First-principles data

r2SCAN+SOC run on Pd₆SnSb₂ (P6̄2m), (101̄0) facet, 12.9 Å thick finished: surface energy per unit area = 1.04 J m⁻²
hybrid DFT (HSE06) run on TiTa₂NbC₄ (P4mm), Sc_{Ta} center (site 1 of 2), substituted fraction x = 1/8 (remark: doubtful) finished: substitutional energy = -0.53 eV
DFT (PBEsol) run on ZrOsAs (P31m), Cᵢ× center, 27 atoms per supercell finished: electronic DOS in a window of about ±0.4 eV centered on the Fermi energy = 0.401 states/eV per atom
hybrid DFT (HSE06) run on double perovskite Ba₂CaTeO₆, (1 1 0) facet, 8.9 Å thick finished: VBM depth below vacuum = 6.33 eV